| crystal | space group | functional | colour CIELAB (L*) | colour CIELAB (a*) | colour CIELAB (b*) | colour CIELAB (C*) |
|---|---|---|---|---|---|---|
| HfCuAl | P-6m2 | r2SCAN | 74 | 2 | 6 | 6 |
| Sc6BiSb5 | C2/m | r2SCAN+rVV10 | 72 | 1 | -1 | 1 |
| orthorhombic Cu1 Ga2 Zn6 | Immm | r2SCAN | 85 | 9 | -4 | 10 |
| monoclinic Ge3 I5 La6 | C2/m | r2SCAN+rVV10 | 59 | 1 | -1 | 1 |